Calculated properties

According to r2SCAN-D4/SMD//B3LYP-D4, Si–N bond cleavage in the silicon nitride cluster model Si(OH)3-N(SiH3)2 by HF with HCl in aqueous solution (explicit solvation by 3 extra waters, 1 molar etchant in preassociated form, associative channel) (remark: this method missed its lab check; the change with temperature is unreliable; ωB97M-V's Si-N barriers are far below those from measured etch rates) has a common logarithm of the transition-state theory (TST) rate per bond per second with 1 molar pre-associated etchant at 80 °C of 3.3.
According to HSE06 + Boltzmann transport with a constant mean free path, ZrCuSiP (space group P4/nmm) (r2SCAN structure) (remark: not checked against measurements) has a [ρ(B) − ρ(0)]/ρ(0) (orbital, B ⊥ J, mean of three axes, Bλ = 100 T nm) of 3.0 %, a [ρ(B) − ρ(0)]/ρ(0) (orbital, B ⊥ J, mean of three axes, Bλ = 1000 T nm) of 110 %, an orbital Δρ_∥/ρ_0 averaged over three axes at Bℓ = 100 T·nm of 1.8 % and an orbital Δρ_∥/ρ_0 averaged over three axes at Bℓ = 1000 T·nm of 55 %.
At the DFT-r2SCAN level, the polar Pca2₁ phase of Hf0.5Zr0.5O2 with 6.25 cat.% Mn and compensating vacancies on 3.12% of O sites (unstressed, disorder represented by a single Hf15Zr15Mn2O62 quasirandom cell) (remark: not checked against measurements) shows an a lattice parameter of 5.255 Å, a b-axis lattice parameter of 5.046 Å and a lattice constant c of 5.104 Å.
According to DFT-PBEsol, a perovskite-type SrTiO3/CaTiO3 superlattice with (110) interfaces (1/1 cation monolayers per period, no external stress, P42mc phase, a ≤ b in pseudocubic notation) (remark: the same calculation in PBEsol on the r2SCAN+rVV10 structure missed its lab check) has an electronic dielectric constant along a of 6.05, a bb component of the electronic dielectric tensor of 6.05 and a cc component of the high-frequency dielectric tensor ε_∞ of 5.56.
According to rev-vdW-DF2//r2SCAN+rVV10, HfCl4 adsorbed on a full inhibitor layer of pentanenitrile (bound by BuCN → C5H8N* + ½ H2; 2.5 per nm²), less one molecule per cell, on bare Ru(0001) surface (1.57 nm² of surface per supercell) (remark: not checked against measurements) has an adsorption energy for molecular (undissociated) adsorption, negative if favorable of -3.05 eV.
According to r2SCAN+rVV10, MoCl5 adsorbed on a full inhibitor layer of benzaldehyde (bound by benzaldehyde → C7H5O* + ½ H2; 2.0 per nm²), less one molecule per cell, on bare W(110) surface (1.48 nm² of surface per supercell) (remark: not checked against measurements) has an adsorption energy for molecular (undissociated) adsorption, negative if favorable of -6.75 eV.
According to rev-vdW-DF2, AlCl* on Al/Ni-terminated NiAl(110) (slab area 0.94 × 10⁻¹⁴ cm² per cell) has a work function at a coverage of 8.5 per nm² of 4.87 eV, a q_Bader per adsorbate (average, 8.5 nm⁻²) of 0.81 e, a work function at a coverage of 9.6 per nm² of 4.91 eV, a q_Bader per adsorbate (average, 9.6 nm⁻²) of 0.73 e, a work function at a coverage of 10.7 per nm² of 5.13 eV and a q_Bader per adsorbate (average, 10.7 nm⁻²) of 0.71 e.
According to DD-RSH-CAM, Pb on Al's site in α-Al2O3 (space group R-3c) (remark: a charge may not be stable; this method missed its lab check on levels) has a zero-phonon transition energy for hole capture by the q = 0 defect of 5.53 eV, a relaxation energy for hole capture in charge state 0 of 1.54 eV, an average phonon energy for hole capture in charge state 0 of 79 meV, a S (Huang–Rhys, lower bound) for h⁺ capture at q = 0 of 19.4, a classical activation energy for non-radiative capture of a hole by the defect with charge 0 of 2.58 eV and a vertical emission energy for radiative hole capture by the 0 state of 3.98 eV.